PBEsol ΔSCF on r²SCAN+rVV10 geometries gives an I atom (bonded to 2 Ru of the surface) of reacted HI (split into I (on Ru) and H (on Ru)) on clean RuAl(110) (adsorbed at an areal density of 1.00/nm²) (remark: not checked against measurements; other products may be lower) a ΔBE(I 3d5/2) vs. I bonded to H in HI(g) (adsorbate-free surface work function Φ added) of -3.19 eV.